When an O atom (of a hydroxyl; neighbours Zn at 2.05 Å (which has 4 O), Zn at 2.09 Å (5 O), In at 2.28 Å (6 O); H at 0.971 Å; 0.97 Å from the defect) at interstitial H (charge +1; as a hydroxyl; nearest metals Zn at 2.3 Å, Zn at 2.3 Å, Zn at 2.5 Å, In at 2.6 Å and Ga at 2.9 Å) in amorphous InGaZnO4 (1 eV broadening, energy scale calibrated to ZnO's measured peak) is calculated with r²SCAN with half a core hole (remark: such values missed their lab check; a learned potential made the glass), the oxygen K-edge photoabsorption onset (defined by σ reaching 0.25 Mb) is 533.89 eV, the O K-edge absorption centroid position in the 528–548 eV window is 539.80 eV and the energy position E_max of the only O K-edge XAS maximum is 537.0 eV.
We ran r²SCAN with a full core hole on an O atom (neighbours Zn at 1.94 Å (which has 4 O), Zn at 2.02 Å (4 O), Zn at 2.05 Å (4 O), In at 2.14 Å (6 O)) in amorphous In-Ga-Zn oxide (In:Ga:Zn = 1:1:2) (defect-free, quenched sample 4, 1 eV broadening, energy scale calibrated to ZnO's measured peak) (remark: such values missed their lab check; a learned potential made the glass) and found that its oxygen K-edge photoabsorption onset (defined by σ reaching 0.25 Mb) is 532.28 eV, its O K-edge absorption centroid position in the 528–548 eV window is 538.43 eV, its energy of the 1st of 3 peaks in the oxygen K-edge X-ray absorption spectrum is 534.2 eV, its O K-edge XAS peak position (peak 2 of 3) is 538.9 eV and its E_peak (O K-edge absorption, peak 3 of 3) is 541.8 eV.